DFT results

formula; symmetry; theory; remark; alloy formation enthalpy from the Cmme parent compounds AuBiOS and AuBiOSe [meV atom⁻¹]
Bi₄Au₄O₄Se₃S; No. 44; SG4; doubtful: it includes the strain energy of another functional's geometry; 1.981